First-principles data

With DFT-HSE06, we obtain for ordered Rb0.5Na0.5SnP (P-3m1) a calculated least direct gap of 0.98 eV.
Calculations on Rb2ZnTiO4 (Pc) with DFT-HSE06 yield a calculated least direct gap of 5.32 eV.
With DFT-HSE06, we obtain for Mn3SeS2 (P63/mmc) a calculated least direct gap of 3.06 eV.
Calculations on Co3RhP8 (P1) with DFT-HSE06 yield a calculated least direct gap of 0.75 eV.